| crystal | space group | case | method | remark | result |
|---|---|---|---|---|---|
| diamond-cubic germanium | Fd-3m | Al–N complex (Al(Ge)–N(Ge)), at the measured lattice, charge -1, spin 1/2, about Cs symmetry, nucleus: Ge with 4 Ge at 2.45 Å, 4.05 Å from the atom with the most spin, mean of 2 alike | hybrid DFT (HSE06) | this charge is never the stable one; the isotropic part lacks core polarization | ⁷³Ge Fermi contact hyperfine interaction -15.2 MHz; anisotropic ⁷³Ge hyperfine coupling constant b (A∥ = a + 2b) -1.91 MHz |
| intermediate in the aqueous cleavage of the Si-C bond of Si(OH)3-CF3 (a cluster model of a low-k film, as made or after a plasma) by OH⁻ | - | 3 further explicit waters, etchant at 1 mol/L, associative path; at this point: adduct | B3LYP-D4/C-PCM | - | silicon–carbon separation along the bond to the leaving group 2.009 Å |
| Ir(Me-amd)(CO)2(g) + CH3OH(g) → Ir(CH3O)(CO)2(g) + HMe-amd(g) | - | HMe-amd: N,N'-dimethylacetamidine, Me-amd: N,N'-dimethylacetamidinate | ωB97X-D3(BJ) | - | internuclear separation of the reacting Ir–N bond in the first reactant 2.08 Å; Mayer's bond order for the reacting iridium-nitrogen bond in the first-listed reactant 1.02; Hirshfeld charge of Ir in the first reactant 0.06 e; r(H-O) for the reacting bond of reactant 2 0.96 Å; Mayer bond order of the second reactant's reacting hydrogen–oxygen bond 0.98 |
| Sc-doped wurtzite Zn0.67Mg0.33O with Sc on 12.5% of cation sites and charge-compensating vacancies on 6.25% of cation sites | - | cell and ions relaxed to zero stress, single Zn23Mg16Sc6O48 SQS cell | DFT-PBEsol | the same calculation in r2SCAN+rVV10 missed its lab check | high-frequency dielectric constant perpendicular to the c axis 3.85; out-of-plane optical dielectric constant (parallel to c) 3.93 |